HSE12 gives Ge3Si [R3m] (ε_biax = +2% in the (0001) plane) a volume of 22.7 Å^3/atom.

r²SCAN predicts that BeCdO2 [I-42d] (+1% uniaxial strain along [100]) has a volume of 10.5 Å^3/atom.

MACE-MPA-0 (machine-learned potential) predicts that ZnCd3O4 [Pmmm] has a volume of 12.8 Å^3/atom.

r²SCAN predicts that Hf4SnPbAs6 [I-42m] (+0.8% biaxial strain in the (100) plane) has a volume of 20.7 Å^3/atom.

r²SCAN gives the Ta-Mo-Pt compound Ta3Mo3Pt2 [R32] a volume of 16.4 Å^3/atom.

PET-OMat-S (machine-learned potential) predicts that the potassium sodium barium bromide KNaBa2Br6 [R3] has a volume of 41.3 Å^3/atom.

r2SCAN+SOC gives Sc3Si2 [P4/mbm] a volume of 19.4 Å^3/atom.

r²SCAN gives the barium scandium arsenide BaScAs [P4/nmm] a volume of 33.9 Å^3/atom.

Tersoff (force field) predicts that zinc-blende SiGe [F-43m] ([001] axis strained uniaxially by +2.4%) has a volume of 21.5 Å^3/atom.

r2SCAN+D3(BJ) predicts that Au4H4SeS3 [Cm] (ε_biax = -1.6% in the (100) plane) has a volume of 18.5 Å^3/atom.

MS-B86bl predicts that the Ba-Co-Ga compound Ba2CoGa [R3m] ([11-20] axis strained uniaxially by +1%) has a volume of 36.1 Å^3/atom.

r2SCAN+D3(BJ) gives GaBrI2 [C2/m] a volume of 40.7 Å^3/atom.